Y2SSe2 (space group C2/m) was studied in HSE06, where its volume equals 27.7 A^3/atom. A neutral Ir vacancy (V_Ir) in IrCuK2H6 (space group #164) (cell size N_atoms = 60) was studied in r2SCAN+D3(BJ)-ATM, where its net spin magnetic moment per cell equals 1 Bohr magnetons and its maximum local spin moment equals 0.185 Bohr magnetons. Within PBEsol, a neutral Sc vacancy (V_Sc) (14-fold site) in ZrSc4O (space group #2) (cell size N_atoms = 36) is found to have an average DOS within approximately ±0.4 eV of the Fermi level of 1.146 states/eV per atom. The (010) surface of Y6C2N (space group C2/m) (5.3 Å film) was studied in r²SCAN, where its mean nearest-neighbor separation equals 2.288 Å, its extent of the slab's atomic coordinates along the surface normal equals 3.714 Å and its minimum atomic pair distance r_min equals 2.189 Å. Mo3TiS6Te2 (space group #1) was studied in MS1, where its average DOS within approximately ±0.4 eV of the Fermi level equals 0.353 states/eV per atom. A neutral W antisite on the In site (W_In) (13-fold site) in In3WTi4 (space group #123) (cell size N_atoms = 32) was studied in r²SCAN, where its average nearest-neighbor outward relaxation at the defect site equals -0.076 Å and its maximum host-atom displacement equals 0.134 Å. Within PBEsol, Co3RuLa2(10-10) (space group #194) (8.9 Å slab) is found to have a calculated E_gap of 0.00 eV. MoMg3N3 (space group #63) was studied in PET-OMAD-S (machine-learned potential), where its volume equals 11.9 A^3/atom.